Within rev-vdW-DF2, the loss of one H atom from adsorbed OCHCHCO to the Rh(100) surface, leaving OCCHCO* and H* is found to have a transition-state C–H bond length for the bond being broken of 1.39 Å, a rigid-slab imaginary frequency at the first-order saddle point, given as a positive number of 253 cm⁻¹, a q_Bader(ads) at the TS of -0.72 e and a change in forward activation energy on including zero-point energy of -0.17 eV.
Within rev-vdW-DF2//r2SCAN+rVV10, the reaction Ge2H6(g) → GeH3* + GeH3* (dissociative adsorption) at the two atoms of one dimer (bare Si and bare Si) on otherwise H-covered Si0.75Ge0.25(001)-2×1 (2.41 nm² cell) (remark: r2SCAN+rVV10 missed its lab check on barriers; a lower path may exist; a structure isn't fully relaxed; one random arrangement of the alloy; other bonds change too; the product isn't quite the equation's) is found to have a ΔE‡_rev of 1.61 eV.
Within PBEsol, the band of the symmetric C-H stretch of CH3 bonded to Si (one mode per cell) at the reacting site after the step SiMe3(NMe2) → SiMe3* + NMe2* on clean β-Si₃N₄(0001) surface (simulation cell of 1.5 nm²) (remark: such values missed their lab check in r2SCAN+rVV10; the product may have lower forms) is found to have a harmonic normal-mode frequency of 2954 cm⁻¹.
aqueous [TiO(C2H4O2)2(H2O)3]²⁺ (distorted octahedral, singlet, ligand bound by 2 carboxyl O, protonated at carboxyl O ×2; ligand, in any protonation state: acetate) was studied in ωB97M-V/SMD//B3LYP-D4 with no outer waters, where its HOMO energy equals -11.769 eV, its LUMO eigenvalue (state may have diffuse character) equals -0.449 eV, its gas-to-solution transfer energy (continuum solvent model) equals -883.6 kJ mol⁻¹ and its total dipole moment (COM origin) equals 14.87 D.
Within r2SCAN+rVV10, a loss peak (mostly the O-H stretch of OH bonded to Hf and Si) in the infrared difference spectrum (after less before, reacting groups only, field normal to the surface, 20 cm-1 line width) of the step O-HfCl2(OH)* + H2O → O-HfCl(OH)2* + HCl (earlier: HfCl4 binds at O-H and loses Cl as HCl, then H2O replaces the grafted group's Cl with OH, releasing HCl) on α-cristobalite SiO2(101) with 4.9 single silanols per nm² (1.6 nm² cell) (remark: such values missed their lab check in r2SCAN+rVV10; the product may have lower forms) is found to have a harmonic normal-mode frequency of 3696 cm⁻¹.
wurtzite GaN alloyed with Li and Hf at 12.5% and 25% of the cation sites, respectively (unstressed, one Ga₃₀Hf₁₂Li₆N₄₈ SQS, uniform polarity inversion across the flat-layer hexagonal state) was studied in LDA (remark: not checked against measurements), where its energy barrier for polarization reversal equals 134.4 meV per formula unit, its relative energy of the reversed state (initial state = 0, dopants not redistributed) equals -1.2 meV per formula unit and its ferroelectric polarization Ps along c, half of the total reversal 2P_s equals 111.6 μC/cm2.
Within LDA on r2SCAN+rVV10 geometries, a free-standing (010) slab of antipolar orthorhombic (Pbca) ZrO₂ with 6 cation layers (HF adsorbed on both surfaces at 2 per 51 Å² each, indexed to lattice parameters 10.1, 5.3 and 5.1 Å) (remark: not checked against measurements; the bare film is only metastable) is found to have a ΔE per adsorbed HF with respect to the clean film (negative when adsorption is favored) of -2.706 eV.
Within DD-PBE0 on HSE06 geometries, yttrium replacing hafnium complexed with yttrium replacing zirconium in ordered Hf₀.₅Zr₀.₅O₂ (Pc, monoclinic) (polar orthorhombic phase, Hf and Zr in alternate (001) planes, charge -1, spin 1/2, about C1 symmetry, nucleus: Y with 8 O at 2.15 to 2.98 Å, part of the defect, 2.38 Å from the atom with the most spin) (remark: this charge is never the stable one) is found to have a Voronoi atomic spin population ρ of -0.002 electrons.
An ordered monolayer of the alkene C8H8 (Ge-H* + R-CH=CH2 → Ge-CH2CH2R*, R = phenyl) on Ge(111) with every atop Ge site capped by one H atom (packing density 3.61 molecules/nm², 2 per supercell) was studied in BEEF-vdW on rev-vdW-DF2 geometries (remark: this kind of calculation missed its lab check; such changes were mostly too negative), where its work function change upon coating (vacuum level shift, no band bending) equals -0.49 eV.
The 17 non-hydroxyl O atoms (those within 4 Å of the defect) at an O vacancy holding two H (charge +2; as one H on metal and a hydroxyl; the missing O was bonded to 3 In and 1 Ga; nearest metals In at 2.1 Å, In at 2.2 Å, Ga at 2.4 Å, In at 2.4 Å and Ga at 3.7 Å) in a-InGaZnO (In:Ga:Zn = 3:2:1) was studied in r2SCAN (remark: not checked against measurements; a learned potential made the glass; without the cell's charged background, about 0.2 eV higher per unit of positive charge), where its initial-state contribution to the mean oxygen 1s binding-energy shift from the same atoms in the absence of the defect equals 0.15 eV.
Ge(SiH₃)(OH)F–SiH₃ + H2O (aqueous Ge–Si cleavage, SiGe cluster model) (in neat water with 3 additional explicit waters, associative route) was studied in r2SCAN-D4/SMD//B3LYP-D4 (remark: this method missed its lab check; in ωB97M-V/SMD it lies below a neighboring minimum, so is no barrier from that side), where its ΔG‡(TS1) relative to separated reactants (Ge–O formation + 2 H transfers, 25 °C) equals 44.8 kJ mol⁻¹ and its G_rel of the 3rd TS (2 H transfers, T = 25 °C, separated reactants as reference) equals 130.1 kJ mol⁻¹.
O-site vacancy in the amorphous phase of In₂O₃ (model 6 (180 atoms/cell)) was studied in HSE06 (relaxed in HSE06) + transition-state theory with r2SCAN prefactors (remark: a learned potential made the glass; not checked against measurements; corrected for the glass's own relaxation), where its Ea(D) of the defect (q = +2, 100–400 °C) equals 1.28 eV and its log10 of the diffusion pre-exponential factor D0 in cm²/s, charge state +2, 100 to 400 °C equals 0.5.
polar orthorhombic (Pca21) Hf0.5Zr0.5O2 with Be on 3.12% of the cation sites and compensating vacancies on 1.56% of the O sites ((111) film at -2% biaxial strain, one quasi-random Zr16Hf15BeO63 cell, uniform polarization reversal through the tetragonal structure) was studied in r2SCAN+rVV10 (remark: this method missed its lab check; the tetragonal structure is distorted; real films switch at far lower fields), where its ideal coercive field from the steepest point of the switching energy profile, forward equals 14.5 MV/cm and its intrinsic coercive field from the maximum slope of the switching path, backward equals 7.5 MV/cm.
An O atom (of a hydroxyl; neighbours In at 2.14 Å (which has 5 O), In at 2.17 Å (6 O); H at 0.966 Å; 0.97 Å from the defect) at interstitial H (charge +1; as a hydroxyl; nearest metals In at 2.8 Å, Zn at 2.8 Å, In at 2.9 Å, Ga at 3.4 Å and In at 3.7 Å) in a-InGaZnO (In:Ga:Zn = 10:1:1) was studied in LAK with a full core hole on r2SCAN geometries (remark: such values missed their lab check; a learned potential made the glass; includes a lasting rearrangement of the glass), where its ΔE_onset (O K-edge XAS, relative to the same atom without the defect) equals 1.26 eV and its centre-of-gravity shift of the O K-edge absorption spectrum with respect to the same atom in the defect-free cell equals 1.05 eV.
Within r2SCAN+rVV10, a short-circuited capacitor of (100)-oriented tetragonal Hf₀.₅Zr₀.₅O₂ (space group P42/nmc) with (0001)-oriented ruthenium electrodes (8 cation planes thick, ordered alloy, clamped to the polar phase's lattice, pseudocubic indices, fourfold axis in the plane along the polar phase's long axis, hcp Ru strained to fit the film, abrupt single-domain model) (remark: not checked against measurements; the electrode is strained by up to 5.9%) is found to have a P⊥ (E = 0, mid-film structure, vs. cubic fluorite) of 8.1 μC/cm2, a displacement field D in the middle of the film of 7.9 μC/cm2 and a perpendicular strain ε⊥ at the centre of the film, measured from bulk with the same in-plane lattice of 0.3 %.
Within r2SCAN on HSE06 geometries, iron replacing silicon in zinc-blende silicon carbide (3C polytype, charge -1, spin 5/2, about Td symmetry, nucleus: Si with 4 C at 1.88 to 1.89 Å, 4.35 Å from the atom with the most spin, mean of 6 alike) is found to have a Voronoi atomic spin population ρ of 0.000 electrons.
Within HSE06, F added to a regular C-C bond near the SiO₂/4H-SiC polar-face interface (model 4) (depth 1.1 Å in the 4H-SiC, SiO₂ on Si-face (0001), interface 1) (remark: one site in one model; the passivant doesn't stay bonded at the defect; the defect moves or rebonds away from this site; this method missed its lab check) is found to have a C1̄3 Fermi-contact coupling constant of the atom with the highest spin density, charge state 0 of 179.2 MHz.
An O atom (bonded to 3 In and 1 Zn; 2.82 Å from the defect) at an O vacancy holding two H (charge 0; as two H on metals; the missing O was bonded to 4 Zn; nearest metals Zn at 1.9 Å, Zn at 1.9 Å, Zn at 1.9 Å, Zn at 2.2 Å and Ga at 3.5 Å) in a-InGaZnO (In:Ga:Zn = 5:1:6) was studied in r2SCAN (remark: not checked against measurements; a learned potential made the glass; with the core hole its sign may differ), where its initial-state contribution to the O 1s binding energy shift from the average over O atoms in the defect-free film equals -0.10 eV and its initial-state ΔBE(O 1s) vs. the same atom without the defect equals -0.29 eV.
Within r2SCAN+rVV10, a surface W atom (bonded to O and 10 W, and to C of the adsorbate; 1.1 Å below the adsorbate-free surface's top heavy atom; one of 2 alike) beside reacted Mo(CO)6 (split into C5MoO5 (on O) and CO (on W)) on W(110)-(2×1) with 0.5 ML of O in threefold hollow sites (adsorbate coverage of 0.88 per nm²) (remark: other products may be lower) is found to have a tungsten–oxygen bond length of 2.14 Å, a W-W bond length (min) of 2.66 Å, a W-W bond length (max) of 3.29 Å and a W–C bond length to the adsorbate of 2.00 Å.
grain boundary diffusion of H along the Σ5 (310)[001] symmetric tilt grain boundary in fcc Al was studied in PBEsol (remark: the same calculation in r2SCAN missed its lab check), where its segregation energy from the Al lattice interior, most stable bulk site as reference (negative = stable segregation) equals -0.26 eV.
Within harmonic transition-state theory on rev-vdW-DF2, the reaction Ru(CH2CHCHCH2)(PhEt)* → Ru(CH2CHCHCH)(PhEt)* + H* on Ru(0001) precovered with 7.5 CO per nm² (1.59 nm² cell, PhEt: ethylbenzene) (remark: this method missed its lab check on clean surfaces' barriers; an adsorbate's ring lies on the surface, and has nearly left its metal; an adsorbed state may be short-lived; may be too fast, as any rise to the separated fragments isn't counted) is found to have a log10 k_fwd (s⁻¹) at 200 °C of 10.6, a log10 k_fwd (s⁻¹) at 300 °C of 11.2 and a log10 k_fwd (s⁻¹) at 400 °C of 11.6.
Within ωB97X-D3(BJ), gaseous YH(NMe2)2⁻ (doublet, anion of: bis(dimethylamido)hydridoyttrium) is found to have a Hirshfeld charge on Y of 0.11 e, a Hirshfeld net atomic charge of the lone H substituent at the central Y of -0.31 e, a Hirshfeld partial charge on each N(CH3)2 ligand of -0.40 e, a Hirshfeld spin population ρ_spin(Y) of 0.89, a Hirshfeld spin density on the terminal H of the central Y atom of 0.02 and a Hirshfeld spin population of each N(CH₃)₂ group of 0.05.
Within PBEsol on HSE06 geometries, Ca on Al's site next to Cl on O's site in alpha-Al2O3 (R-3c) (charge +1, spin 1/2, about C1 symmetry, nucleus: O with 3 Al at 1.85 to 1.94 Å, 1 Ca at 2.09 Å and 1 O at 2.09 Å, 2.09 Å from the atom with the most spin) is found to have an isotropic hyperfine parameter a for ¹⁷O of -58.1 MHz, a ¹⁷O anisotropic HFCC A_aniso (A∥ = A_iso + 2A_aniso) of -57.9 MHz, an oxygen-17 quadrupole coupling constant (QCC) of -4.66 MHz and a Voronoi atomic spin population ρ of 0.355 electrons.
Within r2SCAN+rVV10, a free-standing 6-cation-layer film of hexagonal P-3m1 La₂O₃ with (011̄1) faces (N-substituted ending, 1 replacements of 3 O by 2 N per face per 55 Å² cell, 2×1, hkl relative to a 3.9 Å × 3.9 Å × 6.1 Å cell) (remark: not checked against measurements) is found to have a layer-averaged bond length for cation layer 1 (layer 1 outermost, both faces averaged) of 2.390 Å, a layer-averaged bond length for cation layer 2 (layer 1 outermost, both faces averaged) of 2.471 Å and a layer-averaged bond length for cation layer 3 (layer 1 outermost, both faces averaged) of 2.450 Å.